## CsNBr (space group P3̄m1)
r²SCAN+rVV10 results
theoretical band gap Eg: 4.21 eV